Computed values

We ran r²SCAN on amorphous Ni70W30 (remark: a learned potential made the glass; some cells are partly ordered; this method failed its lab check) and found that its total thermal conductivity (600 K) is 11.4 W/(m K).

We ran r²SCAN on non-crystalline SiAlYOxNy (Si:Al:Y = 56:25:19, O:N = 76:24) (remark: a learned potential made the glass) and found that its formation energy is -2.640 eV/atom.

When non-crystalline In0.55Ga0.17Zn0.17Si0.11O1.47 is calculated with r2SCAN+rVV10 (remark: a learned potential made the glass), the harmonic heat capacity (100 K) is 0.187 J/(g K), the harmonic heat capacity (150 K) is 0.269 J/(g K), the harmonic heat capacity (200 K) is 0.333 J/(g K), the harmonic heat capacity (250 K) is 0.380 J/(g K), the harmonic heat capacity (300 K) is 0.415 J/(g K) and the harmonic heat capacity (400 K) is 0.461 J/(g K).

We ran r2SCAN with HSE06's shift on non-crystalline Ge0.38Sb0.11Se0.51 (remark: a learned potential made the glass; this method failed a lab check: Tauc gap, between like materials) and found that its calculated Tauc gap is 1.047 eV.